DFT results

| Formula | System | Theory | Remark | d(Sr–I) [Å] |
|---|---|---|---|---|
| gaseous SrI | name: strontium monoiodide | ωB97X-D3(BJ) | the neutral has a lower form | 2.862 |